DFT-HSE06 gives hexagonal BiK<sub>3</sub>(0001) surface [P6<sub>3</sub>/mmc] (21.7 Å film) a computed energy gap of 0.6 eV.
DFT-HSE06 gives a neutral Se vacancy defect (v<sub>Se</sub>) (site 2 of 2) in ordered ZnSe<sub>0.75</sub>Te<sub>0.25</sub> [Amm2] (32-atom cell, from the pure elements) (remark: doubtful: it includes the strain energy of another functional's geometry) a ΔE<sub>f</sub> of 3.7 eV.
rVV10 predicts that a Pt dopant on a Si site (Pt<sub>Si</sub>) in orthorhombic SiSe<sub>2</sub> [Ibam] (1 in 12) has a substitution energy of 1.9 eV.
r²SCAN+rVV10 gives Sn<sub>2</sub>MoNbS<sub>8</sub> [Pmm2] a D(E) averaged from about 0.4 eV below to about 0.4 eV above E<sub>F</sub> of 0.378 states/eV per atom.
DFT-r2SCAN gives a Be dopant on a Cu site (Be<sub>Cu</sub>) (site 1 of 2) in kesterite ZnCu<sub>2</sub>GeS<sub>4</sub> [I-4] (1 in 8) an a-axis lattice constant of 5.316 Å, a cell length c of 10.49 Å, an average distance from the dopant site to its 4 nearest neighbors of 2.154 Å and a per-atom volume change ΔV/V<sub>0</sub> of -0.004 %.
DFT (LDA) gives Mg3Zn4Cd2Se9 [Cm] (remark: doubtful: it includes the strain energy of another functional's geometry) an E<sub>mix</sub> (ref. MgCd<sub>2</sub>Se<sub>3</sub> and MgZn<sub>2</sub>Se<sub>3</sub>, both P3m1) of -0.840 meV per atom.
DFT-r2SCAN predicts that the (11-20) surface of CoAl3 [P-3m1] (8.4 Å film) has a net magnetic moment μ of 0.2 μB per atom.
PET-OMAD-S (machine-learned potential) predicts that ordered SnS<sub>0.5</sub>Te<sub>0.5</sub>(010) surface [Pmc2<sub>1</sub>] (9.2 Å film) (remark: doubtful: the cells may differ in a second way, such as a distortion that only some of them made, so their differences needn't come from the stated change) has a surface formation energy of 0.3 J/m².
DFT-PBEsol gives an In dopant on a Sn site (In<sub>Sn</sub>) (next to 2 Ge and 2 Si) in Sn<sub>2</sub>GeSi<sub>9</sub> [P1] (1 in 4) (remark: doubtful) a substitution energy of 0.4 eV.
r²SCAN+SOC predicts that ZnAgPd<sub>3</sub>(001) surface [C2/m] (7.0 Å film) has a computed energy gap of 0.0 eV.
HISS gives a 2D sheet of W<sub>2</sub>HfO<sub>8</sub> [P-3m1] (2 layers) a computed min. direct gap of 6.215 eV.
Measurements on Mo2C (phase not stated) find a work function of 4.74 eV. r²SCAN+D3(BJ)-ATM predicts that Mo<sub>2</sub>C(001) surface [Pnnm] (10.5 Å film) has a workfunction of 4.4 eV.
DFT-r2SCAN gives Al<sub>4</sub>InAs<sub>2</sub>Sb<sub>3</sub> [R3m] a computed occupied-unoccupied gap of 0.119 eV.
LMBJ gives CuBa<sub>2</sub>F<sub>6</sub> [Cmce] a net magnetic moment μ of 0.1 μB per atom.
AM05 gives a thin (001)-oriented layer of Al<sub>4</sub>CoY<sub>2</sub>Ge<sub>2</sub> (about 10 Å thick (on the ordered crystal's own axes), with La for the outermost Y) a computed energy gap of 0.0 eV.
DFT-HSE06 gives a Ga dopant on a Sn site (Ga<sub>Sn</sub>) in Sn<sub>3</sub>PtIr<sub>2</sub>La<sub>3</sub> [P31m] (1 in 9) a D(E) averaged from about 0.4 eV below to about 0.4 eV above E<sub>F</sub> of 0.424 states/eV per atom.